[DD-PBE0 on HSE06 geometries] AlN, C dopant on an Al site, charge -2, spin 1/2, about Cs symmetry, nucleus: N with 4 Al at 1.83 to 1.89 Å, 2.75 Å from the atom with the most spin (remark: this charge is never the stable one): isotropic ¹⁴N hyperfine coupling a = 7.42 MHz, axial ¹⁴N hyperfine coupling b (A∥ = a + 2b) = 1.16 MHz, quadrupole coupling eQVzz/h of ¹⁴N = -0.52 MHz, net spin on the atom (in its Voronoi cell) = 0.022 electrons
[r2SCAN on HSE06 geometries] β-Si3N4, defect pair of a N vacancy defect and a P dopant on a Si site, charge -3, spin 1/2, on the N site with 3 Si at a mean 1.74 Å, about Cs symmetry, nucleus: N with 2 Si at 1.62 to 1.63 Å, 2.51 Å from the atom with the most spin, mean of 2 alike (remark: its atoms moved far from the named sites; in a test radical the isotropic part was over 25% off the all-electron value): isotropic ¹⁴N hyperfine coupling a = 10.9 MHz, axial ¹⁴N hyperfine coupling b (A∥ = a + 2b) = 2.24 MHz
[r2SCAN on HSE06 geometries] BN (F-43m), vacancy of B, charge 0, spin 3/2, about Td symmetry, nucleus: N with 4 B at 1.56 to 1.58 Å, 2.45 Å from the atom with the most spin, mean of 12 alike (remark: in a test radical the isotropic part was over 25% off the all-electron value): isotropic ¹⁴N hyperfine coupling a = 2.55 MHz, axial ¹⁴N hyperfine coupling b (A∥ = a + 2b) = 0.91 MHz
[HSE] sinoite (Si2N2O), O vacancy defect, charge +1, spin 1/2, about Cs symmetry, nucleus: N with 3 Si at 1.70 to 1.75 Å, 1.7 Å from the atom with the most spin, mean of 2 alike (remark: this charge is never the stable one): isotropic ¹⁴N hyperfine coupling a = 16.8 MHz, axial ¹⁴N hyperfine coupling b (A∥ = a + 2b) = 2.62 MHz, quadrupole coupling eQVzz/h of ¹⁴N = -2.27 MHz, field-gradient asymmetry η = 0.27, net spin on the atom (in its Voronoi cell) = 0.051 electrons, net s spin on the atom (in its PAW sphere) = 0.006 electrons
[HSE] GaN, Ga vacancy defect, charge -2, spin 1/2, about Cs symmetry, nucleus: N with 3 Ga at 1.84 to 1.85 Å, 3.53 Å from the atom with the most spin, mean of 3 alike: isotropic ¹⁴N hyperfine coupling a = 2.12 MHz, axial ¹⁴N hyperfine coupling b (A∥ = a + 2b) = 1.10 MHz, quadrupole coupling eQVzz/h of ¹⁴N = -2.39 MHz, field-gradient asymmetry η = 0.06, net spin on the atom (in its Voronoi cell) = 0.019 electrons, net s spin on the atom (in its PAW sphere) = 0.001 electrons